amorphous Si3N4 with 4.3 NH2 and 4.3 NH per nm², tricarbonyl(trimethylenemethane)ruthenium adsorbed on a full inhibitor layer of butylamine (bound by BuNH2 → C4H11N*; 1.7 per nm²), 1.16 nm² cell; rev-vdW-DF2//r2SCAN+rVV10 (remark: not checked against measurements; one patch of a glass that a learned potential made; the reference layer relaxed to a lower form; the slab has a lower form); energy of molecular adsorption, with negative values meaning bound: -0.68 eV
pristine Ru(0001), HfI4 adsorbed, slab cell with a surface area of 1.01 nm²; r2SCAN+rVV10; energy of molecular adsorption, with negative values meaning bound: -5.67 eV
hydroxylated ZrO2(-111) in the monoclinic phase, with 4.5 bridging OH/nm², H2O adsorbed on a full inhibitor layer of butanal (bound by butanal + H* → C4H9O*; 3.0 per nm²), slab cell with a surface area of 1.33 nm²; HSE06-D3(BJ)//r2SCAN+rVV10 (remark: r2SCAN+rVV10 missed its lab check on layers' densities and losses); energy of molecular adsorption, with negative values meaning bound: -1.21 eV
methylated amorphous SiO2 (a model of SiOCH), with 2.8 Si-CH3 and 1.4 OH per nm², H2 adsorbed on a full inhibitor layer of (diethylamino)trimethylsilane (bound by SiMe3(NEt2) + H* → SiC3H9* + C4H11N; 0.7 per nm²), 1.45 nm² cell; ωB97M-V//r2SCAN+rVV10 (remark: r2SCAN+rVV10 missed its lab check on layers' densities and losses; one patch of a glass that a learned potential made; the slab may have a lower form); energy of molecular adsorption, with negative values meaning bound: -0.09 eV